Computed values

| Crystal | Space group | System | Functional | Remark | Result |
|---|---|---|---|---|---|
| ZrO₂:Ho (Pca2₁, 6.25% cation-site substitution, 1.56% of O sites vacant for charge balance) | - | stress-free, one quasi-random Zr30Ho2O63 cell | HSE06 | not checked against measurements; 4f levels left out | computed E_gap (counting any defect levels) 4.9 eV |
| interstitial hydrogen near the GeO₂/Ge(111) heterointerface | - | 5.8 Å into the amorphous GeO2 from interface 1, bonded to 1 O at charge +1, bonded to 1 O at charge -1 | HSE06 | one site in one model; one charge is only metastable; includes a wider rearrangement of the stack; the H stays a proton, with its electrons on the stack's own atoms; its depth differs with its charge; this method missed its lab check | ε(+1/-1) − E_VBM, a-GeO₂ 4.28 eV; EC − Et (+1/-1, a-GeO₂) 0.91 eV |
| a 6-atom Re cluster on bare RuAl(110) | - | unreacted with the surface | r²SCAN+rVV10 | this method missed its lab check; the slab's magnetism may be an artefact | heaped or upright minus flat-lying energy difference 0.24 eV |
| aqueous-phase reaction Si(CH₂NH₂)(OH)₂-OSiH₃ + HF + H₃O⁺ breaking the Si-O bond (cluster model of a low-k film or silane monolayer) | - | 3 further explicit waters, etchant at 1 mol/L, its parts already together, associative path | PBE0-D3(BJ)/SMD//B3LYP-D4 | this method missed its lab check | ΔGRC relative to isolated reactants (T = 25 °C) -51.1 kJ mol⁻¹; ΔG‡(TS1) vs. separated reactants (Si–F formation, 25 °C) -23.6 kJ mol⁻¹; Gibbs free energy at 25 °C of adduct intermediate Int1 referenced to the infinitely separated reactants -40.0 kJ mol⁻¹; ΔG(IM2) relative to isolated reactants (adduct, T = 25 °C) -33.3 kJ mol⁻¹; G_rel of the 3rd TS (Si-O bond-breaking step, T = 25 °C, zero at isolated reactants) -31.7 kJ mol⁻¹; ΔG of the product complex vs. separated reactants (25 °C) -60.8 kJ mol⁻¹ |
| tantalum substituting for cobalt at the coincidence interface between Si-terminated CoSi₂(111) and N-terminated WC-type TaN(0001) | - | substituting on the most open Co site, one solute atom per 0.86 nm², matched at 7:12 surface cells, rotated by 10.9°, TaN strained by -2.2% and -2.2% | r2SCAN | not checked against measurements; an idealized interface, with no sites tried inside the TaN; may depend strongly on the coverage; a lower structure may exist; the clean interface may be only metastable; the solute relaxes over 1 Å off that site | segregation energy from its most stable form, off the lattice sites beside an empty Co site, in bulk CoSi2 (negative if bound) -1.89 eV |
| NH2N adsorbed on Rh(100) | - | - | rev-vdW-DF2 | - | shortest N-Rh distance (adsorbate N, surface Rh) 2.14 Å; nitrogen–nitrogen bond length in the adsorbate 1.39 Å; internal N-H bond length of the adsorbate 1.02 Å |
| monoclinic ZrO2 | P21/c | Ag on Zr's site, charge 0, spin 1/2, about C1 symmetry, nucleus: Ag with 4 O at 1.94 to 2.01 Å, part of the defect, 3.02 Å from the atom with the most spin | HSE06 | transition-metal guests' couplings missed their lab check; a lower, rearranged state exists | ¹⁰⁷Ag A-tensor principal component (smallest in magnitude) 1.43 MHz; middle principal value of A(¹⁰⁷Ag) by magnitude 2.62 MHz; ¹⁰⁷Ag A-tensor principal component (largest in magnitude) 2.90 MHz; core-polarization part of the isotropic ¹⁰⁷Ag hyperfine coupling 0.19 MHz |
| GaN | P63mc | Ge on Ga's site at the threading edge (a-type) dislocation, Burgers vector 1/3⟨11-20⟩, line along [0001], glide plane (1-100), core structure: 8 ring, one defect per 10.4 Å of line | HSE06 on r²SCAN geometries | the same calculation in r2SCAN missed its lab check in Si; the clean core has a lower form, which was corrected for | binding energy to the dislocation (positive = attractive) at a Fermi level 0.65 eV above the VBM 0.53 eV; binding energy to the dislocation (positive = attractive) at a Fermi level 2.84 eV above the VBM 2.12 eV |
| amorphous ternary oxide containing indium and gallium in a mole ratio of 3 to 1 | - | In atom (bonded to 6 O; to 5 O without the defect; 2.56 Å from the defect) at interstitial H (charge -1; as a hydroxyl; nearest metals In at 2.6 Å, In at 2.6 Å, In at 2.7 Å, In at 2.7 Å and In at 3.1 Å) | r2SCAN | not checked against measurements; a learned potential made the glass; metals trap two of the electrons, and in HSE06 such forms are almost never as stable as charge +1; includes a lasting rearrangement of the glass; without the cell's charged background, about 0.2 eV higher per unit of positive charge; with the core hole its sign may differ | initial-state In 1s core-level binding energy shift relative to the In average in the defect-free film 0.30 eV; initial-state contribution to the In 1s binding energy shift, referenced to the same atom with no defect present 0.17 eV |
| AlPt | P2₁3, cubic | unsupported (100) film with a thickness of 3.9 nm, made, 32 atomic layers, both faces Al/Pt-terminated and cut 0.92 Å above the next Al/Pt layer, 300 K, current along the more conductive in-plane <100> axis | r2SCAN | not checked against measurements | conductance per unit width in the ballistic limit (Fermi energy shifted by -0.2 eV) 14.7 G₀/nm; conductance per unit width in the ballistic limit (Fermi energy shifted by -0.1 eV) 10.6 G₀/nm; conductance per unit width in the ballistic limit (Fermi energy shifted by +0.1 eV) 8.78 G₀/nm; conductance per unit width in the ballistic limit (Fermi energy shifted by +0.2 eV) 9.08 G₀/nm |
| SiMe3(NHSiMe3) adsorbed on a free monolayer of WSe2 | - | coverage 0.66 per nm², intact | RPBE-D3//r²SCAN+rVV10 | not checked against measurements | E_ads (negative for stable adsorption) -0.70 eV |
| a single Co adatom on Ru(0001) with Pt in a quarter of its top layer | - | - | r²SCAN+rVV10 | the added element's arrangement is assumed | d_min(adatom–Ru) at the saddle point of the lowest-energy hopping path 2.36 Å; height above the topmost atom of the clean surface at the saddle point of the lowest-barrier hop 1.88 Å; net Bader charge at the saddle point of the lowest-energy hopping path 0.36 e; adatom spin moment magnitude (Hirshfeld) at the lowest-barrier hopping saddle point 2.27 μ_B |
| pristine NiAl(110) | - | ordered monolayer of the phosphonic acid C10H6F17O3P (R-PO(OH)2 → RPO3* + H2, R = 1H,1H,2H,2H-perfluorodecyl), 2.47 molecules per nm², 2 per cell | rev-vdW-DF2 | this kind of calculation missed its lab check; such changes were mostly too negative | coating-induced work function change -0.19 eV |
| Ir | Fm3̄m, cubic | (111) cleavage with Fe replacing Ir atoms at the fracture plane, 3.91 Fe per nm² or 1 per 4 primitive cells of the plane, neutral cell, cut between atomic planes 2.22 Å apart | r2SCAN | - | unrelaxed cleavage energy at full separation 5.214 J/m^2 |
| clean rutile-TiO₂(110) slab | - | surface Ti atom (bonded to 5 O, and to O of the adsorbate; 1.2 Å below the adsorbate-free surface's top heavy atom; one of 2 alike) beside reacted acetylacetone (enol) (split into C5H7O2 (on Ti) and H (on O)), coverage 0.87 per nm² | PBEsol ΔSCF on r²SCAN+rVV10 geometries | other products may be lower; less sure, as electrons probably drifted into a level that the hole pulls down; less sure for a transition metal in a compound | ΔBE(Ti 2p3/2) vs. the substrate peak 0.17 eV |
| clean hexagonal La₂O₃(0001) | - | C atom (in C5H7O2; bonded to H and 2 C) of reacted acetylacetone (enol) (split into C5H7O2 (on La) and H (on O)), coverage 0.83 per nm² | r²SCAN+rVV10 | other products may be lower | d_C-H 1.08 Å; C–C bond length 1.41 Å; vertical position with respect to the top non-H surface atom prior to adsorption 2.6 Å |
| GaAs | - | (V_Ga + O_As) complex, net spin 1 μB at charge -1 and 0 μB at charge -2 | r2SCAN | such barriers missed their lab check, and real ones can be far lower | classical barrier for electron capture at charge state -1 (configuration-coordinate diagram) 0.34 eV; Marcus activation energy for electron capture by the defect in charge state -1 0.59 eV; Marcus barrier for hole capture in charge state -2 0.15 eV |
| gaseous AlMe2(NC4H8) | - | name: dimethyl(pyrrolidino)aluminium | PBE0-D3(BJ)//ωB97X-D3(BJ) | not checked against measurements; the ion is at best metastable | electron affinity (adiabatic) -0.10 eV; VDE of the anion 0.57 eV |
| Ge(111):H (one H per top Ge atom) after 7.2 nm⁻² of the H is displaced by F | - | removal of one surface atom as GeF4(g), 1.25 nm² cell | RPBE//r²SCAN+rVV10 | not checked against measurements; an upper bound | E_rem, lowest value among the sites found, any ligands sourced from the surface 2.31 eV |
| α-quartz SiO₂(101̄0) with 7.6 vicinal ≡Si-OH per nm² | - | surface O atom (bonded to H and Si, and to In of the adsorbate; donating an H bond to O; level with the adsorbate-free surface's top heavy atom) beside intact adsorbed InMe3, coverage 0.76 per nm² | r²SCAN ΔSCF on r²SCAN+rVV10 geometries | its lab check passed, but had no case like this | O 1s binding energy (referenced to the vacuum level of the adsorbate-free surface, calibrated to one measured line) 538.35 eV; ΔBE(O 1s) vs. the substrate peak 0.24 eV; initial-state component of the O 1s binding energy shift with respect to the substrate line 0.17 eV; O 1s final-state shift vs. the substrate line 0.07 eV |
| amorphous ternary oxide containing gallium and zinc in a mole ratio of 1 to 1 | - | O atom (neighbours Ga at 1.89 Å (which has 4 O), Ga at 1.90 Å (4 O), Ga at 1.99 Å (4 O), Zn at 2.48 Å (4 O); 2.62 Å from the defect) at an O vacancy (charge +2; the missing O was bonded to 1 Ga and 3 Zn; nearest metals Ga at 2.2 Å, Zn at 2.7 Å, Zn at 2.8 Å, Zn at 2.8 Å and Zn at 3.1 Å) | r²SCAN with a full core hole | such values missed their lab check; a learned potential made the glass; includes a lasting rearrangement of the glass | ΔE_onset (O K-edge XAS, relative to the same atom without the defect) 0.37 eV; shift of the intensity-weighted mean energy of the O K-edge absorption vs. the same atom with the defect absent -0.19 eV |
| Y at the Σ3 (111)[11̄0] symmetric tilt grain boundary of bcc Mo | - | substituting on the most compressed Mo site, one solute atom per 0.69 nm² | r2SCAN | this method missed its lab check | solute segregation energy, referenced to a substitutional site in bulk Mo (negative values favour segregation) 0.65 eV |
| ZrO₂:Be (Pca2₁, 3.12% cation-site substitution, 1.56% of O sites vacant for charge balance) | - | clamped to the polar phase's (001) plane at -2% biaxial strain, in its own lowest orientation, one quasi-random Zr31BeO63 cell | r²SCAN+rVV10 | - | ECN of Be 3.0; mean bond length around Be 1.559 Å; ECN of Zr 6.6; mean bond length around Zr 2.141 Å; ECN of O 3.3; mean bond length around O 2.115 Å |
| formation of SiH₂Cl* and Cl* from SiH₂Cl₂* on the Ni/Si-terminated NiSi(111) slab with PF₃ preadsorbed at a surface density of 2.6 nm⁻² | - | 1.16 nm² cell | RPBE//rev-vdW-DF2 | not checked against measurements | reaction energy E_rxn, non-interacting separate adsorbates -1.06 eV |
| gaseous Cr(CO)4(SMe2) | - | name: tetracarbonyl(dimethyl sulfide)chromium | ωB97X-D3(BJ) | - | net atomic charge of chromium in the Hirshfeld scheme 0.22 e; least positive Hirshfeld partial charge among the CO ligands -0.16 e; maximum Hirshfeld partial charge among the CO ligands -0.09 e; q_Hirshfeld(SMe₂) 0.24 e |
| 3-atom magnesium nucleus on the clean InP(110) surface | - | unreacted with the surface | r²SCAN+rVV10 | this method missed its lab check; may include a change of the surface itself; the flat form isn't level | heaped or upright minus flat-lying energy difference 1.50 eV |
| fluorinated wurtzite ZnO(10-10), with 11.9 F per nm² | - | F atom (bonded to 2 Zn of the surface) of reacted F2 (split into 2 × F (on Zn)), coverage 0.75 per nm² | r²SCAN on r²SCAN+rVV10 geometries | the surface is metastable, as it has a lower form; other products may be lower | Bader atomic charge q(F) in the electronic ground state -0.79 e; Bader charge of F with the core hole (hole charge included) -0.07 e; change in adsorbate Bader electron population from the ground state to the core-hole state (overestimates electron transfer) 0.27 |
| Mo₃Si | Pm3̄n, cubic | C at a vacancy trap on the Mo sublattice | PBEsol on rescaled r²SCAN geometries | not checked against measurements | log10 of the vacancy concentration per host atom required to trap 50% of the C at 100 °C -34.1; log10 of the vacancy concentration per host atom required to trap 50% of the C at 400 °C -19.2; log10 of the vacancy concentration per host atom required to trap 50% of the C at 800 °C -12.4 |
| baddeleyite-type HfO₂ | - | (Si_Hf + La_Hf) complex, charge 0, spin 1/2, about C1 symmetry, nucleus: Si with 5 O at 1.67 to 1.84 Å, part of the defect, 2.99 Å from the atom with the most spin | PBEsol on HSE06 geometries | a lower, rearranged state exists | ∫(ρ↑ − ρ↓) dV over the atom's Voronoi cell -0.002 electrons |
| decomposition of SiH₃Cl* to SiH₂Cl* + H* over silicon-terminated CoSi₂(111) with preadsorbed chlorine (9.9 atoms/nm²) | - | 1.12 nm² cell | harmonic transition-state theory on r²SCAN+rVV10//rev-vdW-DF2 | the same calculation in rev-vdW-DF2 missed its lab check on clean surfaces' barriers; the surface itself rearranges; the layer has a lower arrangement that the search missed; the layer rearranges into a higher form than its reference, and a lower one may exist; may include a further rebuilding of the surface; DFT didn't follow the whole path | log10(kf/s⁻¹) at 200 °C -10.0; log10(kf/s⁻¹) at 300 °C -6.3; log10(kf/s⁻¹) at 400 °C -3.7 |
| Si-Si bond cleavage in Si(SiH₃)₂(OH)-SiH₃ (a cluster model of silicon) by OH⁻ in aqueous solution | - | 6 further explicit waters, etchant at 1 mol/L, associative path | LC-ωPBE-D3(BJ)/SMD//B3LYP-D4 | this method missed its lab check | ΔGRC relative to isolated reactants (T = 25 °C) -17.3 kJ mol⁻¹; Gibbs energy of activation for TS1 measured from the separated reactants (Si-O formation and H transfer, 25 °C) 29.4 kJ mol⁻¹; Gibbs free energy at 25 °C of adduct intermediate Int1 referenced to the infinitely separated reactants 18.6 kJ mol⁻¹; free energy of the second transition state (Si–Si bond breaking) with respect to the isolated reactants at 25 °C 39.4 kJ mol⁻¹; ΔG of the second intermediate vs. separated reactants (bond broken, new group bound to the center, 25 °C) 21.0 kJ mol⁻¹; Gibbs free energy of TS3 (H transfer) relative to the separated reactants at 25 °C 19.6 kJ mol⁻¹ |
| NbN | P6̄m2, hexagonal | La_Nb | RPBE on r²SCAN geometries | not checked against measurements | solution energy of La relative to bulk La and bulk Nb 3.72 eV |